Calculated properties

β-gallium oxide, Be–Zr complex (Be_{Ga}–Zr_{Ga}), charge +1, spin 1/2, on the Ga site with 4 O at a mean 1.84 Å and the Ga site with 6 O at a mean 2.00 Å, about C1 symmetry, nucleus: O with 1 Be at 1.87 Å and 2 Ga at 2.11 Å, with the most spin by PBEsol on HSE06 geometries -> isotropic hyperfine interaction with the oxygen-17 nucleus -26.9 MHz, anisotropic part b of the ¹⁷O hyperfine interaction (A∥ = a_iso + 2b) -96.0 MHz, electric quadrupole interaction constant eQV_zz/h of O-17 -8.63 MHz, integrated spin magnetization in the atom's Voronoi volume 0.664 electrons
the reaction Al(CH3)3* → Al(CH3)2* + CH3* on Al-terminated θ-CuAl2(001) precovered with 1.1 iPr-amd per nm², 1.83 nm² cell, iPr-amd: N,N'-diisopropylacetamidinate by harmonic transition-state theory on RPBE//rev-vdW-DF2 (remark: the reactant is unbound in this method, so this means little) -> log10 of the forward rate constant in s⁻¹ at 200 °C 9.0, log10 of the forward rate constant in s⁻¹ at 300 °C 9.5, log10 of the forward rate constant in s⁻¹ at 400 °C 9.9
CH3OH(ad) on a Ru(10-15) slab preloaded with 1.8 C5H4Et groups per nm², 1.69 nm² cell by r2SCAN+rVV10//rev-vdW-DF2 (remark: the same calculation in rev-vdW-DF2 missed its lab check on clean surfaces; the clean surface's cell may differ in width) -> weakening of adsorption relative to the clean surface (positive if weaker) 0.29 eV
F-terminated m-HfO2(-111) (18.3 F nm⁻²), Hf atom (bonded to 4 N, and to F of the surface) of intact adsorbed Hf(NEtMe)4, coverage 0.76 per nm² by r2SCAN ΔSCF on r2SCAN+rVV10 geometries (remark: its lab check passed, but had no case like this; the surface is metastable, as it has a lower form; a bond of the surface opens; less sure for a transition metal in a compound) -> Hf 4f7/2 binding energy shift relative to the substrate peak -2.20 eV, initial-state contribution to the substrate-referenced hafnium 4f7/2 binding-energy shift -2.23 eV, screening component of the substrate-referenced hafnium 4f7/2 binding-energy shift 0.03 eV
germanium (100) surface in the 2×1 reconstruction with one hydrogen atom bonded to each dimer atom, N atom (in C8H24N4Ta; bonded to 2 C and Ta; N-C 1.45 Å, N-Ta 1.97 Å; one of 3 alike) of the adsorbed product of the step Ge-H* + Ta(NMe2)5 → Ge-Ta(NMe2)4* + HNMe2, coverage 0.78 per nm² by PBEsol ΔSCF on r2SCAN+rVV10 geometries (remark: its lab check passed, but had no case like this; the product may have lower forms) -> N 1s core-level binding energy (CLBE, from the surface's pre-adsorption vacuum level, aligned to one measured peak) 403.42 eV
reaction Ni(EtCp)2* → Ni(cyclo[C(CHCH3)CHCHCHCH])(EtCp)* + H* on Ni/Si-terminated NiSi(111) precovered with 2.6 H per nm², 1.54 nm² cell by harmonic transition-state theory on rev-vdW-DF2 (remark: this method missed its lab check on clean surfaces' barriers; any barrier to entering the layer is left out; may be too fast, as any rise to the separated fragments isn't counted) -> log10 of the reactive sticking coefficient at 300 °C, neglecting site blocking by the layer 0.0
MgZnO2 (Pmc21) with Nb on 12.5% of the Mg sites (2.6×10²¹ cm⁻³), ordered alloy, periodic array of neutral dopants, at the undoped r2SCAN lattice, no spin-orbit coupling by LAK on r2SCAN geometries (remark: not checked against measurements) -> shift of the valence band maximum on doping, referenced to the host atomic cores -0.138 eV, spectral weight P_Km(k) of the valence band edge state 89 %, fraction of the valence band edge state on niobium 0.7 %, valence band edge spin splitting (minority minus majority) 0.020 eV, conduction-band shift ΔE_c relative to the undoped crystal, aligned at the host cores -0.083 eV, fraction of spectral weight preserved at the conduction band edge 95 %
the reaction AlCl2I* → AlCl2* + I* on Al-terminated Ni2Al3(10-11) by RPBE//rev-vdW-DF2 (remark: this method puts whole depositions too far uphill) -> ΔE of reaction with adsorbates at infinite separation -0.14 eV
hydroxylated α-cristobalite SiO2(101) with 4.9 single silanols per nm², reaction O-Co(iPr-amd)* + NH3 → O-Co(NH2)* + HiPr-amd (co-reactant's ligand exchange; following O-H* + Co(iPr-amd)2 → O-Co(iPr-amd)* + HiPr-amd; the grafted Co is bonded to one O and one OH of the surface; iPr-amd = N,N'-diisopropylacetamidinato), 1.63 nm² cell by transition-state theory on rev-vdW-DF2//r2SCAN+rVV10 (remark: r2SCAN+rVV10 missed its lab check on barriers; a barrierless path may exist; the products lie above the transition state; the reference surface isn't in its lowest form; the reference surface relaxed to a lower form) -> lg(k/s⁻¹), adsorbed state → TS, at 400 °C 8.2
tetragonal perovskite barium titanate, Ar interstitial, with the pure elements as reservoirs by HSE06 (remark: the perfect host is probably unstable at 0 K; a lower state may be missing; the guest may have taken a host atom's site; not checked against measurements) -> defect formation energy with E_F halfway between the VBM and CBM 6.61 eV, favoured charge state with the Fermi energy at the middle of the band gap 2 e, ΔE_f(q = +2) with the Fermi energy at the VBM 3.26 eV, ΔE_f(q = 0) with the Fermi energy at the VBM 7.79 eV
Si0.5Ge0.5(100)-(2×1), with one F on each dimer atom, etch step F(g) → F (on the site's own Ge), with the surface's Ge-F parted, and Si-F formed (the first reaction of F• near the Ge-Si back bond of (*Si)GeF3; once the site has reacted with 2 F2), at a site where one Ge atom starts bonded to F at 1.70, F at 1.74, F at 1.75, Si at 2.38 Å, 1.22 nm² cell by r2SCAN+rVV10 (remark: this method missed its lab check on barriers; another bond may react more easily; no saddle was found; one random arrangement of the alloy; semilocal DFT tends to lower or remove radicals' barriers) -> ΔE‡ relative to the initial state 0.00 eV
InGaZnO4 in the amorphous state, O atom (bonded to 1 In, 1 Ga and 2 Zn; to 1 In, 1 Ga and 1 Zn without the defect; 2.89 Å from the defect) at an O vacancy with one H 2.1 Å away (charge -1; as H on metal; the missing O was bonded to 1 Ga and 2 Zn; the metals nearest to the vacant site are Zn at 1.4 Å, Ga at 1.6 Å, Zn at 2.8 Å, Zn at 3.4 Å and Zn at 3.6 Å) by r²SCAN (remark: such values missed their lab check; a learned potential made the glass; metals trap two of the electrons, and in HSE06 such forms are almost never as stable as charge +1) -> ¹⁷O quadrupole coupling C_Q (eQV_zz/h) 3.96 MHz, EFG asymmetry parameter η 0.89
(100) silicon with a 2×1 dimer reconstruction and every dimer atom singly H-terminated, etch step (*Si)2(*SiH)SiF + HF(g) + H2O(g) → (*Si)(*SiH)SiF2 + *SiH + H2O(g) (HF breaking the Si-Si back bond, with H2O as the proton's relay; doped with As; As in place of a subsurface Si, two bonds from the site), 1.18 nm² cell by r2SCAN+rVV10 (remark: not checked against measurements; a state is metallic, and so sensitive to the k-mesh) -> combined adsorption energy E_ads of both molecules in the pre-reaction complex (negative if favourable) -0.95 eV, ΔE on going from isolated reactants to isolated products at the preferred site among those tested -0.82 eV
cubic SiC (silicon carbide) (F-43m, No. 216), in biaxial tension in (110), equal strains in the plane, free along its normal by RPBE -> average biaxial true stress at 12% equibiaxial strain 38.3 GPa, average biaxial true stress at 14% equibiaxial strain 40.3 GPa, average biaxial true stress at 16% equibiaxial strain 41.1 GPa, average biaxial true stress at 18% equibiaxial strain 41.1 GPa, average biaxial true stress at 20% equibiaxial strain 40.1 GPa
clean GaN(10-10) slab, O atom (in C6O5W; bonded to C; 5.2 Å above the adsorbate-free surface's top heavy atom) of reacted W(CO)6 (split into C6O5W (on Ga and N) and O (on Ga)), coverage 1.01 per nm² by PBEsol ΔSCF on r2SCAN+rVV10 geometries (remark: its lab check passed, but had no case like this; other products may be lower; less sure, as electrons probably drifted into a level that the hole pulls down) -> O 1s core-level binding energy (CLBE, from the surface's pre-adsorption vacuum level, aligned to one measured peak) 538.70 eV
HfS2(P-3m1):Re_Hf 11.1%, 1.7×10²¹ cm⁻³, bulk layered crystal, periodic array of neutral dopants, at the undoped r2SCAN+rVV10 lattice, no spin-orbit coupling by TASK on r2SCAN+rVV10 geometries (remark: not checked against measurements) -> shift of the valence band maximum on doping, referenced to the host atomic cores 0.005 eV, spectral weight P_Km(k) of the valence band edge state 96 %, fraction of the valence band edge state on rhenium 0.9 %, valence band edge spin splitting (minority minus majority) 0.018 eV, conduction-band shift ΔE_c relative to the undoped crystal, aligned at the host cores -0.012 eV, fraction of spectral weight preserved at the conduction band edge 76 %
amorphous multicomponent oxide with In, Ga and Zn cations in a mole ratio of 4:1:1, O atom (bonded to 5 In; 3.30 Å from the defect) at interstitial H (charge +1; as a hydroxyl; nearest metals Ga at 2.6 Å, In at 2.6 Å, In at 2.8 Å, In at 3.0 Å and In at 3.3 Å) by HSE06 on r2SCAN geometries (remark: such values missed their lab check; a learned potential made the glass; the structure isn't a minimum in HSE06; includes a lasting rearrangement of the glass) -> ¹⁷O quadrupole coupling C_Q (eQV_zz/h) 1.72 MHz
freestanding (001)-oriented monoclinic ZrO2 (P21/c) thin film with a thickness of 6 cation layers, 2×1 cell, bare, doped with 2 N for O and 1 O vacancy per 54 Å² cell, dopants in the middle layers by r2SCAN+rVV10 (remark: not checked against measurements; the doped film is only metastable) -> average bond-vector change from doping in the 1-from-surface cation layer, both-face mean 0.06 angstrom, average bond-vector change from doping in the 2-from-surface cation layer, both-face mean 0.08 angstrom, average bond-vector change from doping in the 3-from-surface cation layer, both-face mean 0.27 angstrom
ordered Hf0.5Zr0.5O2 (Pc, No. 7), Si–vacancy complex (Si_{Hf}–V_{O}), polar orthorhombic phase, Hf and Zr in alternate (001) planes, charge +2, at a 3-fold site of O, C1 symmetry by HSE06 at r2SCAN's lattice -> ⟨d(Si–O)⟩ over 4 O neighbors of the defect Si 1.679 angstrom
Ir(111) with 0.25 ML of O in fcc hollows, (2×2), band of the symmetric C-H stretch of CH3 bonded to Pt (3 modes per cell) at the reacting site after the step Pt(MeCp)Me3 → C9H15Pt* + H* (Pt(MeCp)Me3 dissociates at a C-H bond of the ring's methyl), 1.0 nm² cell by rev-vdW-DF2 (remark: the product may have lower forms) -> average length of the stretching bonds 1.101 angstrom
gas-phase protolysis Ni(CH2CHCH2)Cp + HN(CH3)2 → Ni(N(CH3)2)Cp + CH3CHCH2 by ωB97M-V//ωB97X-D3(BJ) (remark: this method missed its lab check on activation energies) -> activation enthalpy ΔH‡ at 298 K for the triplet pathway from isolated reactants 85.6 kJ mol⁻¹
polar orthorhombic (Pca21) ZrO2 with La on 6.25% of the cation sites and compensating vacancies on 1.56% of the O sites, (001) film at 0% biaxial strain, one quasi-random Zr30La2O63 cell, uniform polarization reversal through the tetragonal structure by r2SCAN+rVV10 (remark: this method missed its lab check; real films switch at far lower fields) -> E_c,int from the path's maximum slope, forward direction 7.0 MV/cm, intrinsic coercive field for backward switching, from the steepest slope of the energy path 2.6 MV/cm
rutile TiO2 (P42/mnm), Tc on Ti's site, net spin 2 μB at charge +1 and 3 μB at charge 0 by HSE06 (remark: depends on the cell's size; such barriers missed their lab check, and real ones can be far lower) -> classical barrier to electron trapping by the defect in charge state +1, from configuration-coordinate curves 0.26 eV, Marcus barrier for electron capture in charge state +1 0.29 eV
amorphous multicomponent oxide with In, Ga and Zn cations in a mole ratio of 1:1:2, O vacancy with one H 2.1 Å away (charge 0; as H on metal; the missing O was bonded to 1 In, 1 Ga and 2 Zn; the metals nearest to the vacant site are Zn at 1.6 Å, Zn at 1.9 Å, In at 2.2 Å, Ga at 3.0 Å and Ga at 3.5 Å) by r²SCAN (remark: not checked against measurements; a learned potential made the glass; it may ionize in a larger cell; this form is never the stable one in HSE06) -> square root of the second central moment of the full EPR spectrum due to In, Ga and H hyperfine interactions 27.0 mT, overall ESR hyperfine broadening from In, Ga and H nuclei (standard deviation σ, single dominant nucleus excluded) 16.7 mT, spin participation ratio (as a fraction of a cell of about 160 atoms) 0.072